Simulation summary

compound & symmetry & system & functional & remark & result \\
\hline
low quartz (silicon(IV) oxide) & - & point defect $\mathrm{Na_{i}}$, charge 0, spin 1/2, about C1 symmetry, nucleus: Na with 6 O at 2.18 to 2.42 Å, part of the defect, 2.71 Å from the atom with the most spin & r2SCAN on HSE06 geometries & this charge is never the stable one & ²³Na nuclear quadrupole coupling constant -3.95 MHz; ∫(ρ↑ − ρ↓) dV over the atom's Voronoi cell 0.004 electrons \\
wurtzite GaN & P63mc & Na on Ga's site, charge -1, spin 1/2, about Cs symmetry, nucleus: Na with 4 N at 2.19 to 2.26 Å, part of the defect, 2.26 Å from the atom with the most spin & DFT-HSE06 & - & ²³Na nuclear quadrupole coupling constant 6.19 MHz; quadrupole asymmetry parameter 0.15; ∫(ρ↑ − ρ↓) dV over the atom's Voronoi cell 0.025 electrons; local s-channel spin population (PAW-sphere projection) -0.001 electrons; p-orbital spin population in the atom's PAW sphere 0.009 electrons \\